First-principles data

Task: estimate the DFT-HSE06 result for the (010) facet of orthorhombic GaNiAg₂F₈ (Cmmm) (11.1-Å-thick slab).
Answer: net spin moment 0.08 μB per atom